DFT results

As dangling bond (backed by one Al, one Ga and one In) with added O near the interface of Al2O3 on As-terminated In0.5Ga0.5As(001), 0.8 Å from interface 2 on the In0.5Ga0.5As side, bottom As-terminated In0.5Ga0.5As(001) surface in contact with Al2O3 by r²SCAN (remark: one site in one model; a lower structure may be missing; the passivant also bonds to other atoms; the same calculation in HSE06 missed its lab check) → ε(+1/-1) − E_VBM, In0.5Ga0.5As 0.17 eV